Calculated properties

DFT (PBE) gives the (100) CoPtNi surface (space group Imm2) (5.3 Å slab) a WF of 4.8 eV. DFT-LDA predicts that the (11-20) TiNiSi₄ surface (space group R-3m) (7.3 Å slab) has a WF of 4.8 eV. vdW-DF-cx gives a thin (101)-oriented layer of RuNiSi₄ (slab thickness ca. 13 Å, Miller indices {111} in the underlying cubic lattice, Al substitution at the outermost Si positions) a WF of 4.4 eV. r2SCAN meta-GGA gives the (100) Y₂AlSi₂ surface (space group Immm) (6.1 Å slab) a WF of 3.7 eV. optB88-vdW gives the (11-20) surface of PbSiGe2 (space group P3m1) (4.1 Å film) a WF of 4.3 eV. PBE+D3 predicts that the (010) indium monosulfide surface (space group Pnnm) (16.0 Å slab) has a WF of 4.4 eV. vdW-DF-C09 predicts that the (001) FeTi₂S₄ surface (space group C2/m) (15.2 Å slab) has a WF of 5.0 eV. DFT (PBEsol) predicts that the (10-10) surface of WMoN2 (space group P-3m1) (9.8 Å film) has a WF of 4.5 eV. DFT (PBEsol) predicts that the (110) B1 indium nitride surface (11.5 Å slab) has a WF of 4.5 eV. BLYP gives a nanosheet of ZrSeTe (space group P3m1) (1-layer) a WF of 4.6 eV. DFT (PBEsol) gives a nanosheet of Hf₂ZrSnSe₈ a WF of 5.7 eV. DFT (PBE) gives the (010) surface of HfPtSi (space group Pnma) (7.7 Å film) a WF of 4.6 eV. WC gives a thin (100)-oriented layer of AgCuIn₄ (around 10 angstroms thick, outermost indium swapped out for palladium) a WF of 4.6 eV. r2SCAN meta-GGA gives the (110) HfTi₂N₃ surface (space group I4/mmm) (6.5 Å slab) a WF of 2.4 eV. DFT (PBE) predicts that a thin (100)-oriented layer of ScInN₂ (slab thickness ca. 10 Å, Miller indices {110} in the underlying cubic lattice, Al substitution at the outermost Sc positions) has a WF of 5.0 eV. In experiments on TiSi2 (Fddd), the work function is 4 eV. r²SCAN+D3(BJ) gives the (100) C54 titanium disilicide surface (9.5 Å slab) a WF of 4.0 eV.